1. CeLiO2 (P4/mmm, no. 123): r²SCAN ΔEf -2.90 eV per atom